| compound | space group | case | functional | remark | result |
|---|---|---|---|---|---|
| orthorhombic Nb₅Ag | No. 65 | uniaxially strained by +0.8% along [001] | r2SCAN | - | volume 17.8 Å³ per atom |
| tetragonal Ni₄CoAl₅ | No. 123 | - | r2SCAN | - | density 6.125 g/cm³; mean distance to the nearest neighbour 2.468 Å; lattice constant a 2.844 Å; lattice constant c 14.36 Å; mean distance from the Co site to its 12 nearest neighbours 2.587 Å |
| BeCu2SnSe4 | Ama2 | - | HSE06 | - | density of states within about 0.4 eV of the Fermi level 0.165 states/eV per atom |
| tetragonal YCrCo₆ | No. 123 | - | LDA | doubtful | elastic constant C44 108.8 GPa; Poisson's ratio (Hill average) 0.293; longitudinal speed of sound in a polycrystal 6.228 km/s; transverse speed of sound in a polycrystal 3.369 km/s; elastic Debye temperature 498.9 K |
| monoclinic Co₂AgNi₅ | No. 3 | under biaxial strain of +1.5% in the (001) plane | r2SCAN | - | net magnetic moment 0.89 μB per atom |
| tetragonal Sc₅Pt₄Ga | No. 123 | - | r2SCAN | - | lattice constant a 3.302 Å; lattice constant c 16.52 Å; density 9.908 g/cm³; mean distance to the nearest neighbour 2.838 Å |
| Pd5NiGe4 | Pm | -1.5% uniaxial strain along [100] | PBEsol | - | density of states within about 0.2 eV of the Fermi level 0.202 states/eV per atom; energy relative to the unstrained cell 0.735 meV/atom; uniaxial stress, positive in tension -0.972 GPa |
| tetragonal CoPd₂Zn | No. 99 | under biaxial strain of -0.75% in the (001) plane | PBEsol | - | density of states within about 0.2 eV of the Fermi level 0.796 states/eV per atom; mean Fermi velocity 3.204 10⁵ m/s; spin polarisation near the Fermi level -52.60 %; largest spin moment on one atom 1.587 μB; magnetocrystalline anisotropy (positive for an easy axis) 0.081 meV/atom; magnetocrystalline anisotropy per volume (positive for an easy axis) 0.989 MJ/m³ |